Computed values

According to DFT-r2SCAN, Ba₈SiO₆ in I4/mmm has a net spin moment of 0.0 μB/atom.

At the SCAN level, TiIrO4 in Cmmm shows a net spin moment of 0.0 μB/atom.

At the r2SCAN+rVV10 level, Sr₂Pb₂TeSe₃ in I4/mmm shows a net spin moment of 0.0 μB/atom.

At the r2SCAN+U level, gallium vanadate in P1̄ shows a net spin moment of 0.0 μB/atom.

According to DFT-r2SCAN, Na in P42/mnm has a net spin moment of 0.0 μB/atom.

According to DFT-r2SCAN, Ni7AlP in Pmmm (remark: the magnetic order is undecided) has a net spin moment of 0.0 μB/atom.

According to DFT-r2SCAN, KSc2PaS4 in R-3m has a net spin moment of 0.0 μB/atom.

According to r2SCAN+rVV10, In₂V₃Cl₈ in C2/m (remark: the magnetic order is undecided) has a net spin moment of 0.2 μB/atom.